First-principles data

| Crystal | Symmetry | Case | Method | Remark | Result |
|---|---|---|---|---|---|
| Cu2Pt2Zr3Hf5 | No. 8 | under 3 GPa pressure | r²SCAN | - | a 9.063 Å; b 9.072 Å; lattice parameter c 5.943 Å; density ρ 12.38 g/cc; mean NN distance 2.821 Å; minimum first-shell distance around Cu 2.808 Å |
| Al5NbW2 | No. 139 | - | r²SCAN | - | C33 260.8 GPa; C44 104.8 GPa; ν_H 0.326 |
| SnIn2Fe6Sb | No. 187 | fixed Pd6In2SnSb cell | GAM | - | total magnetic moment per atom 1.6 Bohr magnetons per atom |
| InLi2Y2 | No. 127 | - | GGA-PBEsol | - | lowest zone-centre optic mode frequency (negative when imaginary) 56.00 1/cm |
| Rh2CrMg | No. 123 | - | HSE | - | formation energy per atom -0.4 eV/atom |
| Zn3Mg2O5 | No. 44 | biaxial ε_∥ = -1.5%, (001) plane | GGA-PBEsol | - | E(ε) − E(0) 1.782 meV atom⁻¹; avg. in-plane stress (+ = tension) -1.560 GPa |
| ZnCoRhTa | No. 216 | biaxial ε_∥ = +1.2%, (110) plane | PBEsol+DMFT | - | calculated band gap E_g 0.0 eV |
| CaTaNO2 | P4/mmm | - | SevenNet-l3i5 (machine-learned potential) | without LO-TO splitting | highest-frequency Γ mode without LO–TO splitting 620 1/cm |